[r2SCAN] CaNiSi2 (#194): minimum nickel–silicon bond distance d_min = 2.32 Å, minimum calcium–silicon bond distance d_min = 3.01 Å
[r2SCAN+rVV10] Er2SiBr2 (#164): minimum erbium–silicon bond distance d_min = 2.81 Å, minimum erbium–bromine bond distance d_min = 2.91 Å
[r2SCAN] BaLaAu2 (#31): minimum lanthanum–gold bond distance d_min = 3.11 Å, minimum barium–gold bond distance d_min = 3.35 Å
[r2SCAN] La2Pd2Zn3 (#12): minimum palladium–zinc bond distance d_min = 2.62 Å, minimum lanthanum–palladium bond distance d_min = 2.93 Å
[r2SCAN] Ru2MnGa (#123): minimum ruthenium–manganese bond distance d_min = 2.58 Å, minimum ruthenium–gallium bond distance d_min = 2.60 Å
[r2SCAN+rVV10] Tl2CeNpSe4 (#10): minimum neptunium–selenium bond distance d_min = 2.94 Å, minimum cerium–selenium bond distance d_min = 2.97 Å, minimum thallium–selenium bond distance d_min = 3.30 Å
[r2SCAN] Sr8PtP2 (#12): minimum strontium–platinum bond distance d_min = 2.99 Å, minimum strontium–phosphorus bond distance d_min = 3.03 Å
[r2SCAN] CaCo2Ga5 (#71): minimum cobalt–gallium bond distance d_min = 2.26 Å, minimum calcium–gallium bond distance d_min = 3.25 Å
[r2SCAN] Sr4Ru6O18F (#197): minimum ruthenium–oxygen bond distance d_min = 1.93 Å, minimum strontium–fluorine bond distance d_min = 2.60 Å
[r2SCAN+U] NiZrTeO6 (#163): minimum tellurium–oxygen bond distance d_min = 1.93 Å, minimum zirconium–oxygen bond distance d_min = 2.10 Å, minimum nickel–oxygen bond distance d_min = 2.16 Å
[r2SCAN] BaSrEuBiO6 (#2): minimum bismuth–oxygen bond distance d_min = 2.10 Å, minimum europium–oxygen bond distance d_min = 2.26 Å, minimum strontium–oxygen bond distance d_min = 2.56 Å, minimum barium–oxygen bond distance d_min = 2.68 Å
[r2SCAN] K2Cu(SeO4)2 (#2): minimum selenium–oxygen bond distance d_min = 1.63 Å, minimum copper–oxygen bond distance d_min = 1.94 Å, minimum potassium–oxygen bond distance d_min = 2.70 Å
[r2SCAN+rVV10] Rb6Zn4Sn5S17 (#119): minimum zinc–sulfur bond distance d_min = 2.32 Å, minimum tin–sulfur bond distance d_min = 2.38 Å, minimum rubidium–sulfur bond distance d_min = 3.22 Å
[r2SCAN] PdPtCu4 (Cmcm): minimum platinum–copper bond distance d_min = 2.55 Å, minimum palladium–copper bond distance d_min = 2.56 Å, smallest copper–copper separation d_min = 2.57 Å
[r2SCAN] KScP2O7 (#14): minimum phosphorus–oxygen bond distance d_min = 1.50 Å, minimum scandium–oxygen bond distance d_min = 2.04 Å, minimum potassium–oxygen bond distance d_min = 2.76 Å
[r2SCAN] LaCeOs2As2O2 (#99): minimum cerium–oxygen bond distance d_min = 2.35 Å, minimum lanthanum–oxygen bond distance d_min = 2.40 Å, minimum osmium–arsenic bond distance d_min = 2.44 Å
[r2SCAN] YbNiB4 (Pbam): smallest boron–boron separation d_min = 1.71 Å, minimum nickel–boron bond distance d_min = 2.19 Å, minimum ytterbium–boron bond distance d_min = 2.54 Å
[r2SCAN] Nd3Ir4Ge13 (#223): minimum iridium–germanium bond distance d_min = 2.51 Å, smallest germanium–germanium separation d_min = 2.63 Å, minimum neodymium–germanium bond distance d_min = 3.19 Å
[r2SCAN] ZrRhIn5 (#123): minimum rhodium–indium bond distance d_min = 2.72 Å, smallest indium–indium separation d_min = 2.99 Å, minimum zirconium–indium bond distance d_min = 3.14 Å
[r2SCAN] KLiU2S5 (#140): minimum lithium–sulfur bond distance d_min = 2.37 Å, minimum uranium–sulfur bond distance d_min = 2.69 Å, minimum potassium–sulfur bond distance d_min = 3.44 Å
[r2SCAN] Sc2Co17C2 (#12): minimum cobalt–carbon bond distance d_min = 1.86 Å, smallest cobalt–cobalt separation d_min = 2.35 Å, minimum scandium–carbon bond distance d_min = 2.35 Å
[r2SCAN+rVV10] C22H18Cr2HgO10 (#2): minimum hydrogen–carbon bond distance d_min = 1.08 Å, minimum carbon–oxygen bond distance d_min = 1.16 Å, smallest carbon–carbon separation d_min = 1.41 Å, minimum chromium–carbon bond distance d_min = 1.82 Å, minimum chromium–mercury bond distance d_min = 2.72 Å
[r2SCAN+U+rVV10] Ag2CrCl6 (#2): minimum chromium–chlorine bond distance d_min = 2.34 Å, minimum silver–chlorine bond distance d_min = 2.56 Å
[r2SCAN] MgHf2Ru5B2 (#127): minimum ruthenium–boron bond distance d_min = 2.18 Å, minimum hafnium–boron bond distance d_min = 2.63 Å, minimum magnesium–ruthenium bond distance d_min = 2.65 Å
[r2SCAN+U] MgCoMnO4 (#10): minimum manganese–oxygen bond distance d_min = 1.90 Å, minimum magnesium–oxygen bond distance d_min = 2.08 Å, minimum cobalt–oxygen bond distance d_min = 2.12 Å
[r2SCAN] Ca14LaMg (#123): minimum calcium–magnesium bond distance d_min = 3.78 Å, smallest calcium–calcium separation d_min = 3.81 Å, minimum calcium–lanthanum bond distance d_min = 3.85 Å
[r2SCAN] MgZrZn2 (#123): minimum magnesium–zinc bond distance d_min = 2.81 Å, minimum zirconium–zinc bond distance d_min = 2.91 Å
[r2SCAN+rVV10] FrTl3Cl4 (#65): minimum thallium–chlorine bond distance d_min = 3.15 Å, minimum francium–chlorine bond distance d_min = 3.39 Å
[r2SCAN] VMnAl (#107): minimum vanadium–manganese bond distance d_min = 2.54 Å, minimum manganese–aluminum bond distance d_min = 2.66 Å
[r2SCAN+rVV10] SnSe (#160): minimum tin–selenium bond distance d_min = 2.90 Å
[r2SCAN] ordered K1.5Na0.5CeO3 (#12): minimum cerium–oxygen bond distance d_min = 2.28 Å, minimum sodium–oxygen bond distance d_min = 2.53 Å, minimum potassium–oxygen bond distance d_min = 2.65 Å
[r2SCAN] CaYGa3O7 (#35): minimum gallium–oxygen bond distance d_min = 1.79 Å, minimum yttrium–oxygen bond distance d_min = 2.31 Å, minimum calcium–oxygen bond distance d_min = 2.40 Å